RhAs (Pnma)
functional: r2SCAN
Tc with μ* = 0.10: 1.1 K
Tc with μ* = 0.16: 0.22 K

Ti2Ta2In (I4/mmm)
functional: PBEsol+SOC
Tc with μ* = 0.10: 2.0 K
Tc with μ* = 0.16: 0.63 K

W2NiB2 (Immm)
functional: PBEsol+SOC
Tc with μ* = 0.10: 0.00 K
Tc with μ* = 0.16: 0.00 K

LiRh3 (Imm2)
functional: r2SCAN
Tc with μ* = 0.10: 0.98 K
Tc with μ* = 0.16: 0.14 K